Simulation summary

formula; symmetry; functional; result
La2HfCo9; R-3m; r2SCAN; "site-resolved magnetic moment (La) -0.27 μ_B; site-resolved magnetic moment (Hf) -0.40 μ_B"
monoclinic K2YNpSe4; P2/m; r²SCAN+rVV10; site-resolved magnetic moment (Np) 3.73 μ_B
tetragonal Ta3MoMn2; P4/mmm; r2SCAN; "site-resolved magnetic moment (Mo) 0.15 μ_B; site-resolved magnetic moment (Mn) 0.16 μ_B"
trigonal CaScRuO6; P-31c; r2SCAN; site-resolved magnetic moment (Ru) 0.61 μ_B